DFT results

r²SCAN+rVV10 gives a neutral V-on-Mo antisite (next to 6 Te) in Mo2V2S5Te3 [P3m1] (36-atom cell) a mean density of states in a window of roughly ±0.4 eV centred on EF of 0.338 states/eV per atom, a spin polarisation of the electronic states near the Fermi level of -16.78 %, a total spin moment per cell of 7.186 μ_B and a highest spin moment of any atom of 1.141 μ_B.
r²SCAN+D3(BJ)-ATM gives Sn substituting for Ga (Sn_Ga) (site 2 of 3) in Ga₅AlSb₆ [Pmm2] (site fraction 1/10) (remark: doubtful) a substitution energy E_sub of 1.1 eV.
r2SCAN meta-GGA gives ordered PtTe₀.₅Se₁.₅ [Pmc2₁] a mean density of states in a window of roughly ±0.4 eV centred on EF of 0.325 states/eV per atom.
r2SCAN meta-GGA predicts that Co substituting for Pt (Co_Pt) (4-fold site) in Sr₂MnPt₃Si₄ [C222] (site fraction 1/9) (remark: doubtful) has a lattice constant a of 6.012 angstrom, a b-axis length of 6.010 angstrom, a unit-cell parameter c of 10.14 angstrom, a mean distance between the dopant and its 4 nearest neighbours of 2.429 angstrom and a relative change in volume per atom of -0.629 %.
DFT-LDA gives YTaN₂O [Ima2] (remark: doubtful: it includes the strain energy of another functional's geometry) an E_form of -2.5 eV per atom.
DFT (PBEsol) predicts that a (110)-oriented MnRuCoSn surface [F-43m] (film 6.4 angstroms in thickness) has an average distance from each atom to its closest neighbor of 2.504 angstrom, a film thickness (nucleus to nucleus) of 4.835 angstrom and a shortest interatomic contact of 2.423 angstrom.
r2SCAN meta-GGA gives a (100)-oriented Mg₂LaPt₂ surface [I4/mmm] (film 6.1 angstroms in thickness) (remark: doubtful) a mean density of states in a window of roughly ±0.2 eV centred on EF of 0.277 states/eV per atom.
HSE06 hybrid DFT gives the (001) surface of Au4Cu4Ge [I4/mmm] (7.5 Å film) a calculated bandgap energy of 0.0 eV.
r²SCAN+D3(BJ) gives a (100)-oriented ScCuSSe surface [C2/m] (film 18.6 angstroms in thickness) a calculated Eg (direct) of 0.938 eV.
DFT (PBEsol) predicts that S substituting for I (S_I) in a sheet of strontium hydride iodide (site fraction 1/8) (remark: doubtful: two programs disagree under PBEsol) has a highest spin moment of any atom of 0.501 μ_B.
r2SCAN meta-GGA gives La2Co2Si [R-3m] a lattice constant a of 3.925 angstrom and a unit-cell parameter c of 26.17 angstrom.
vdW-DF-C09 gives a (10-10)-oriented Mg₃Sc₃CuGe₂ surface [P-62m] (film 6.0 angstroms in thickness) a work function of 3.0 eV.
r2SCAN meta-GGA gives Mo substituting for vanadium (Mo_V) (site 2 of 2) in WV₂IrO₈ [Imm2] (site fraction 1/6) a substitution energy E_sub of 2.1 eV.
r2SCAN meta-GGA predicts that a neutral Ag antisite on the Au site (Ag_Au) in Au₃Ag₇Al [P3] (33 atoms per supercell) has a mean density of states in a window of roughly ±0.4 eV centred on EF of 0.268 states/eV per atom.
DFT-LDA gives Bi substituting for Zr (Bi_Zr) in ordered Zr₀.₅Ti₀.₅Te₂ [P2/m] (site fraction 1/4) (remark: doubtful: it includes the strain energy of another functional's geometry) a substitution energy E_sub of 3.0 eV.
r2SCAN meta-GGA predicts that Sn₂Si₆C₅Ge₃ [Pm] has a lattice constant a of 6.178 angstrom, a b-axis length of 3.405 angstrom and a unit-cell parameter c of 11.79 angstrom.